First-principles data

Conduction electrons in orthorhombic barium aluminum antimonide Ba3AlSb3 [No. 64] was studied in HSE06+SOC, where its maximum power factor divided by relaxation time at 300 K with a Seebeck coefficient magnitude of at least 100 μV/K equals 2.9 ×10¹⁰ W/(m K² s).
Conduction electrons in monoclinic sodium aluminium diphosphate [No. 14] was studied in r2SCAN+SOC, where its peak relaxation-time-normalized power factor at 300 K equals 3.0 ×10¹⁰ W/(m K² s), its peak relaxation-time-normalized power factor at 600 K equals 8.2 ×10¹⁰ W/(m K² s) and its peak relaxation-time-normalized power factor at 900 K equals 15 ×10¹⁰ W/(m K² s).
Holes in Ag2Mo3Te3O16 [C2] was studied in HSE06+SOC (remark: The holes are so heavy that they may hop rather than move in bands, which the calculation assumes), where its peak relaxation-time-normalized power factor at 300 K equals 3.9 ×10¹⁰ W/(m K² s), its peak relaxation-time-normalized power factor at 600 K equals 4.2 ×10¹⁰ W/(m K² s) and its peak relaxation-time-normalized power factor at 900 K equals 3.7 ×10¹⁰ W/(m K² s).
Conduction electrons in triclinic calcium disulfate [No. 2] was studied in r2SCAN+SOC, where its peak relaxation-time-normalized power factor at 300 K equals 3.4 ×10¹⁰ W/(m K² s), its peak relaxation-time-normalized power factor at 600 K equals 9.2 ×10¹⁰ W/(m K² s) and its peak relaxation-time-normalized power factor at 900 K equals 15 ×10¹⁰ W/(m K² s).